Calculated properties

(010) Si<sub>2</sub>ON<sub>2</sub> surface [#36]
functional: DFT-r2SCAN
surface energy: 2.3 J/m²